## elementary step CH₃CH₂I* ⟶ CH₂CH₂I* + H* on a Ru(0001) surface precovered with 4-isopropyltoluene at 0.6 nm⁻², 1.59 nm² cell, cymene: p-cymene
rev-vdW-DF2 results
remark: the saddle is mainly another motion than the bond's breaking; a reactant or product has no intact minimum; further bonds break past the saddle
transition-state C–H bond length for the bond being broken: 1.17 Å
transition-state imaginary-mode wavenumber with immobile slab atoms, sign dropped: 97 1/cm
net Bader charge of the adsorbate at the transition state: -0.06 e
change in forward activation energy on including zero-point energy: -0.09 eV

## pseudomorphic Al₀.₂₅Ga₀.₇₅N layer on a GaN(0001) substrate, N atom (bonded to 1 H at 1.00 Å and 3 Ga at 1.96 Å; bonded to the added H; 3.9 Å into the GaN from the interface at the Ga face (0001) of GaN) at interstitial H (charge +1; 5.0 Å into the GaN from the interface at the Ga face (0001) of GaN) in a stack
HSE06 ΔSCF results
remark: atoms' shifts narrowly missed their lab check; one small model of the interface; the alloy is an ordered stand-in
XPS binding-energy shift of N 1s from the same atom's defect-free value: 1.26 eV

## α-cristobalite SiO2(101) with 4.9 single silanols per nm², band of the O-H stretch of hydrogen-bonded OH bonded to Si (one mode per cell) at the reacting site before the step O-HfCl3* + H2Se → O-HfCl2(SeH)* + HCl (earlier: HfCl4 binds at O-H and loses Cl as HCl), 1.6 nm² cell
GGA-PBEsol results
mean bond distance of the stretching bonds: 0.985 Å

## Hf(CH₃O)₄ + SiH₃N(CH₃)₂ → Hf(N(CH₃)₂)(CH₃O)₃ + SiH₃OCH₃ (ligand exchange, gas phase)
PW6B95-D3(BJ)//ωB97X-D3(BJ) results
remark: not checked against measurements
ΔHr(T = 298 K): 32.4 kJ/mol

## hydroxylated HfO₂(1̄11) of the monoclinic phase, with 2.3 terminal and 2.3 bridging OH groups per nm², reaction O-H* + O-SiH(NMe2)2* → (O)2SiH(NMe2)* + HNMe2 (later ligand exchange; following O-H* + SiH(NMe2)3 → O-SiH(NMe2)2* + HNMe2; the grafted Si is bonded to one O of the surface), slab area 1.31 nm² per cell
HSE06-D3(BJ)//r2SCAN+rVV10 results
remark: not checked against measurements
reaction energy to separated products at the most favourable site found: 0.11 eV

## otherwise bare GaSb(110) slab with adsorbed InMe3, coverage 0.63 per nm², reacted: split into InC2H6 (on Sb) and CH3 (on Ga), 1 In-C bond opened
HSE06-D3//r2SCAN+rVV10 results
remark: the same calculation in r2SCAN+rVV10 missed its lab check
E_ads for reactive adsorption from the gas phase (negative if exothermic): -1.95 eV

## gaseous Sn(MeCp)2, name: bis(methylcyclopentadienyl)tin
G0W0@ωB97X-D3(BJ)//ωB97X-D3(BJ) results
remark: not checked against measurements
binding energy of occupied level 14, counted from the highest, with levels of like energy grouped: 16.4 eV
binding energy of occupied level 15, counted from the highest, with levels of like energy grouped: 17.4 eV
binding energy of occupied level 16, counted from the highest, with levels of like energy grouped: 17.7 eV
binding energy of occupied level 17, counted from the highest, with levels of like energy grouped: 21.0 eV
binding energy of occupied level 18, counted from the highest, with levels of like energy grouped: 21.9 eV
binding energy of occupied level 19, counted from the highest, with levels of like energy grouped: 23.6 eV

## the aqueous cleavage of the Si-N bond of Si(OSi(OH)3)(OH)2-NHSiH3 (a cluster model of nitride with silica on it) by HF with H3PO4, 3 further explicit waters, etchant at 1 mol/L, its parts already together, associative path
r2SCAN-D4/SMD//B3LYP-D4 results
remark: this method missed its lab check; ωB97M-V's Si-N barriers are far below those from measured etch rates
activation free energy at 25 °C (largest rise from the reactants or any earlier minimum): 13.1 kJ/mol
log10 of the Eyring rate constant per bond (s⁻¹) at 25 °C and 1 M preassociated etchant: 10.5

## bare W(110) surface, Cl atom (in AlCl2; bonded to Al, and to W of the surface) of the adsorbed product of the step AlCl3 → AlCl2* + Cl*, adsorbed at a surface density of 0.88 × 10¹⁴ per cm²
r2SCAN+rVV10 results
remark: the product may have lower forms
length of the Cl–Al bond: 2.31 Å
Cl–W bond length to the surface: 2.55 Å
height above the topmost non-hydrogen atom of the adsorbate-free surface: 2.7 Å

## aqueous-phase reaction of F⁻/NH₄⁺ with the low-k OSG model cluster Si(CH₃)(OH)₂–OSi(OH)₃ that breaks the Si–O bond, 3 more waters included explicitly, 1 mol dm⁻³ etchant with its components already associated, proceeds associatively
LC-ωPBE-D3(BJ)/SMD//B3LYP-D4 results
remark: this method missed its lab check
activation free energy at 25 °C (largest rise from the reactants or any earlier minimum): 66.2 kJ/mol
log10 of the Eyring rate constant per bond (s⁻¹) at 25 °C and 1 M preassociated etchant: 1.2

## non-crystalline In–Ga–Zn oxide with [In]:[Ga]:[Zn] = 3:2:1, O atom (bonded to 2 In and 1 Ga; 3.26 Å from the defect) at an O vacancy holding one H (charge +1; as H on metal; the missing O was bonded to 3 In; nearest metals In at 2.0 Å, In at 2.5 Å, In at 3.2 Å, In at 3.3 Å and Ga at 3.5 Å)
LAK on r2SCAN geometries results
remark: such values missed their lab check; a learned potential made the glass; the sign means little, as η is near 1
oxygen-17 quadrupolar coupling C_Q: 4.76 MHz

## pristine Cu(111), one impact of a neutral 25 eV Ne atom, incidence: normal, impact parameters: 0.71 Å and 1.90 Å (two first-layer Cu atoms), slab temperature: 0 K, depth origin: topmost host atom, positive downward
r2SCAN molecular dynamics results
remark: the pseudopotentials make the closest collision's repulsion too low; one trajectory, not a mean
change in potential energy ΔU at t = 533.2 fs: 3.72 eV

## the gas-phase insertion ScBr3 + SiF2 → Sc(SiBrF2)Br2
collision-limit rate theory on PBE0-D3(BJ)//ωB97X-D3(BJ) results
remark: the same calculation in ωB97M-V missed its lab check on rates; no saddle was found, and the real rate may be far lower; a species has a lower isomer; one step's saddle wasn't found in DFT; may be far slower at low pressure; the bond is only partly broken in the product
upper bound on log10 k_HPL at 100 °C (k in cm³/molecule/s): -9.5
upper bound on log10 k_HPL at 200 °C (k in cm³/molecule/s): -9.5
upper bound on log10 k_HPL at 300 °C (k in cm³/molecule/s): -9.4
upper bound on log10 k_HPL at 400 °C (k in cm³/molecule/s): -9.4

## rutile GeO2 (space group P42/mnm), vanadium (V, which isn't a vacancy) on Ge's site, charge -1, spin 1, about D2h symmetry, nucleus: V with 6 O at 1.97 Å, part of the defect and with the most spin
HSE results
remark: transition-metal guests' couplings missed their lab check; the orbital term is left out, and may be large
⁵¹V principal hyperfine parameter Aii closest to zero: -51.8 MHz
intermediate-magnitude principal value of the ⁵¹V hyperfine tensor: -149 MHz
⁵¹V HFC tensor eigenvalue with the largest absolute value: -167 MHz
core-electron contribution to the ⁵¹V Fermi contact coupling: -236 MHz

## Si(100)-(2×1) bearing one H and one OH per dimer, with the OH groups lined up along one side of the row, etch step (*Si)2(*SiH)Si(OH) + HBr(g) → (*Si)2(*SiH)SiBr + H2O(g) (HBr replacing OH), 1.18 nm^2 surface supercell
r2SCAN+rVV10 results
remark: not checked against measurements; the surface is metastable, as it has a lower form
reaction energy from the separated reactants to the separated products: -0.28 eV
reaction energy from the separated reactants to the adsorbed products, before desorption: -0.67 eV
E_des of the gaseous product: 0.39 eV

## zincblende gallium arsenide, Va_As-Ga_As pair, M_tot = 1 μ_B at q = -2, M_tot = 0 μ_B at q = -3, metastable state at q = -2
r²SCAN results
remark: one charge is never the lowest (negative U); the same atoms are lower as another defect; such values missed their lab check
spectral width of the emission at T = 0 K (h⁺ capture, initial q = -3): 0.09 eV

## hexagonal lanthanum oxide (space group P3̄m1, trigonal), Y_La-Hf_La pair, charge 0, spin 1/2, about C1 symmetry, nucleus: La with 7 O at 2.34 to 2.67 Å, 6.59 Å from the atom with the most spin
PBEsol on HSE06 geometries results
N↑ − N↓ in the atom's Voronoi cell: 0.008 electrons

## NaCl-type MgO with 1 Cd substituted for Mg per 16 formula units, zero stress, Im-3m, pseudocubic axes a ≤ b ≤ c
PBEsol on r2SCAN+rVV10 geometries results
remark: this method missed its lab check
aa component of the electronic dielectric tensor: 3.32
ε∞ along b: 3.32
optical dielectric constant along the c axis: 3.32

## aqueous cleavage of the Si-O bond of Si-OH at a corner of the cage Si4O6, whose other corners bear H (a cluster model of SiO2) by H3PO4, 1 M etchant, 3 more waters treated explicitly, associative channel
PBE0-D3(BJ)/SMD//B3LYP-D4 results
remark: this method missed its lab check
free energy of the pre-reaction complex with respect to the isolated reactants at 25 °C: 3.1 kJ/mol
G_rel of the 1st TS (forming Si–O bond, 25 °C, zero at separated reactants): 40.0 kJ/mol
free energy of intermediate 1 (adduct) at 25 °C with respect to the separated reactants: 32.5 kJ/mol

## amorphous indium-gallium oxide (3:1 In:Ga), O atom (bonded to 4 In at 2.10 to 2.28 Å), defect-free, melt-quenched sample 6
r2SCAN with semicore states results
remark: such values missed their lab check; a learned potential made the glass
oxygen-17 quadrupolar coupling C_Q: 2.70 MHz

## saddle point for the gas-phase PtCl₂(CO)₂ + GeH₄ → PtHCl(CO)₂ + GeH₃Cl ligand-exchange reaction, singlet pathway, elementary step 2 of 2
ωB97X-D3(BJ) results
distance between the Pt and Cl atoms whose bond is broken in the reaction: 2.59 Å
MBO(Pt–Cl) for the bond broken during the reaction: 0.29
distance between the Ge and H atoms whose bond is broken in the reaction: 2.84 Å
MBO(Ge–H) for the bond broken during the reaction: 0.08
Pt-H internuclear distance for the bond formed in going from reactants to products: 1.56 Å
bond order (Mayer) of the Pt–H bond formed on going from reactants to products: 0.80

## non-crystalline In–Ga–Zn oxide with [In]:[Ga]:[Zn] = 2:3:1, O atom (bonded to 2 In and 2 Ga at 1.87 to 2.59 Å), defect-free, melt-quenched sample 3
LAK on r2SCAN geometries results
remark: such values missed their lab check; a learned potential made the glass
oxygen-17 quadrupolar coupling C_Q: 3.64 MHz

## the reaction WOF4* → WOF3* + F* on Si-terminated tetragonal WSi2(112) precovered with 7.2 H per nm², 1.24 nm² cell
harmonic transition-state theory on RPBE//rev-vdW-DF2 results
remark: the barrier may be too high, as the path starts above the reactants' lowest state; the layer rearranges into a higher form than its reference, and a lower one may exist; any barrier to entering the layer is left out; may be too fast, as any rise to the separated fragments isn't counted
log10 of the reactive sticking coefficient at 300 °C, neglecting site blocking by the layer: -12.8

## 2H-aluminum nitride, point defect Sb_N, N↑ − N↓ equivalent to 0 μB at q = 0 and 1 μB at q = -1
HSE06 + one-dimensional multiphonon theory results
remark: from an extrapolated curve; such values missed their lab check badly, and real capture can be far faster
direct non-radiative multiphonon capture cross-section for electrons at room temperature, defect initially in charge state 0: 2.7e-18 cm²
direct non-radiative multiphonon capture cross-section for electrons at 150 K, defect initially in charge state 0: 7.3e-21 cm²
direct non-radiative multiphonon capture cross-section for electrons at 450 K, defect initially in charge state 0: 3.8e-17 cm²
direct multiphonon electron capture coefficient at room temperature for the defect in charge state 0: 5.8e-11 cm³/s
thermal activation energy of σn near 300 K, electron capture at q = 0: 0.19 eV